First-principles data

[DFT (r2SCAN)] excess fluorine atom in a-Ta75Si25, average over simulation cells, zero-point energy not included (remark: not checked against measurements; for H in metallic glasses such barriers are mostly above the measured ones; a learned potential made the glass): per-atom activation energy of the permeation coefficient with F2 gas as the reference state = -0.86 eV
[PBEsol on rescaled r²SCAN geometries] an extra C atom in amorphous Ti42C17N41, in one cell, at the highest saddle of the easiest endless path, with nearby atoms N 2.03, Ti 2.05, Ti 2.08, Ti 2.10, Ti 2.21, N 2.27, Ti 2.30 Å away, without zero-point energy (remark: not checked against measurements; an unconverged hop may be higher; exchange with the host's own atoms wasn't searched, and may be easier; for H in metallic glasses such barriers are mostly above the measured ones; a learned potential made the glass): apparent activation energy of permeation per atom, diamond reference = 3.50 eV
[PBEsol on rescaled r²SCAN geometries] excess oxygen atom in a-Ru50Ti50, in one cell, at the highest saddle of the easiest endless path, with nearby atoms Ti 1.91, Ti 1.96, Ti 2.04, Ru 2.13 Å away, without zero-point energy (remark: not checked against measurements; for H in metallic glasses such barriers are mostly above the measured ones; a learned potential made the glass): permeation activation energy E_P per atom relative to O2 gas in its triplet state = -2.85 eV, energy barrier to diffusion E_diff = 1.52 eV
[DFT (r2SCAN)] an extra N atom in amorphous Ru70Ta30, mean over cells, without zero-point energy (remark: not checked against measurements; for H in metallic glasses such barriers are mostly above the measured ones; a learned potential made the glass): per-atom activation energy of the permeation coefficient with N2 gas as the reference state = 0.59 eV
[PBEsol on rescaled r²SCAN geometries] an extra N atom in amorphous Ru72B28, in one cell, at the highest saddle of the easiest endless path, with nearby atoms Ru 1.88, Ru 1.90, Ru 1.93, Ru 1.97, Ru 2.32 Å away, without zero-point energy (remark: not checked against measurements; for H in metallic glasses such barriers are mostly above the measured ones; a learned potential made the glass): per-atom activation energy of the permeation coefficient with N2 gas as the reference state = 1.79 eV, energy barrier to diffusion E_diff = 1.71 eV
[PBEsol on rescaled r²SCAN geometries] excess nitrogen atom in a-W36Si14N50, in one simulation cell, at the highest saddle point of the most favorable long-range diffusion path, 1.78, 1.95 and 2.42 Å from neighboring W atoms, excluding zero-point energy (remark: not checked against measurements; an unconverged hop may be higher; exchange with the host's own atoms wasn't searched, and may be easier; for H in metallic glasses such barriers are mostly above the measured ones; a learned potential made the glass): per-atom activation energy of the permeation coefficient with N2 gas as the reference state = 2.17 eV, energy barrier to diffusion E_diff = 4.09 eV
[RPBE on rescaled r²SCAN geometries] excess carbon atom in a-Ru72B28, average over simulation cells, zero-point energy not included (remark: not checked against measurements; for H in metallic glasses such barriers are mostly above the measured ones; a learned potential made the glass): apparent activation energy of permeation per atom, diamond reference = 1.83 eV
[RPBE on rescaled r²SCAN geometries] excess nitrogen atom in a-W64B20N16, average over simulation cells, zero-point energy not included (remark: not checked against measurements; a cell of the glass isn't fully settled; the settled glass's own saddles weren't calculated, which makes the barrier unsure; exchange with the host's own atoms wasn't searched, and may be easier; for H in metallic glasses such barriers are mostly above the measured ones; a learned potential made the glass): per-atom activation energy of the permeation coefficient with N2 gas as the reference state = 1.61 eV